We ran r2SCAN on MoNiPd (No. 44) and found that its electrons per atom (filled shells, Mo 4d) is 5.2, its band centre from the Fermi level (filled shells, Mo 4d) is -2.94 eV, its electrons per atom (filled shells, Ni 3d) is 8.8, its band centre from the Fermi level (filled shells, Ni 3d) is -1.96 eV, its electrons per atom (filled shells, Pd 4d) is 9.1 and its band centre from the Fermi level (filled shells, Pd 4d) is -4.05 eV.
When NbO(AsO₄) (No. 85) is calculated with r2SCAN, the electrons per atom (filled shells, O 2p) is 4.9 and the band centre from the valence band top (filled shells, O 2p) is -2.27 eV.
When Cu₃Sn₃S₈ (No. 166) is calculated with r2SCAN, the electrons per atom (filled shells, Cu 3d) is 9.6, the band centre from the Fermi level (filled shells, Cu 3d) is -2.31 eV, the electrons per atom (filled shells, Sn 5s) is 1.2, the band centre from the Fermi level (filled shells, Sn 5s) is -8.73 eV, the electrons per atom (filled shells, Sn 5p) is 2.0 and the electrons per atom (filled shells, S 3p) is 4.7.
When Hf₂ZrCoIr₂Al₃ (No. 38) is calculated with r2SCAN, the electrons per atom (filled shells, Ir 5d) is 8.0, the band centre from the Fermi level (filled shells, Ir 5d) is -3.36 eV, the electrons per atom (filled shells, Al 3p) is 2.3 and the band centre from the Fermi level (filled shells, Al 3p) is -3.17 eV.
We ran r2SCAN on Sr₃RhAg (No. 14) and found that its electrons per atom (filled shells, Rh 4d) is 9.0, its band centre from the Fermi level (filled shells, Rh 4d) is -1.51 eV, its electrons per atom (filled shells, Ag 4d) is 9.9 and its band centre from the Fermi level (filled shells, Ag 4d) is -5.05 eV.
When NiRh₅Pt₆ (No. 71) is calculated with r2SCAN, the electrons per atom (filled shells, Ni 3d) is 8.7, the band centre from the Fermi level (filled shells, Ni 3d) is -2.11 eV, the electrons per atom (filled shells, Rh 4d) is 8.2, the band centre from the Fermi level (filled shells, Rh 4d) is -2.79 eV, the electrons per atom (filled shells, Pt 5d) is 8.9 and the band centre from the Fermi level (filled shells, Pt 5d) is -3.80 eV.
When sillenite Bi₁₂GeO₂₀ is calculated with r2SCAN, the electrons per atom (filled shells, Ge 4p) is 1.0, the band centre from the valence band top (filled shells, Ge 4p) is -3.76 eV, the electrons per atom (filled shells, O 2p) is 5.0 and the band centre from the valence band top (filled shells, O 2p) is -2.33 eV.
When Y2AgZn7 (P-4m2) is calculated with r2SCAN, the electrons per atom (filled shells, Y 4d) is 2.6, the band centre from the Fermi level (filled shells, Y 4d) is -1.91 eV, the electrons per atom (filled shells, Ag 4d) is 9.8, the band centre from the Fermi level (filled shells, Ag 4d) is -5.17 eV, the electrons per atom (filled shells, Zn 3d) is 10 and the band centre from the Fermi level (filled shells, Zn 3d) is -7.45 eV.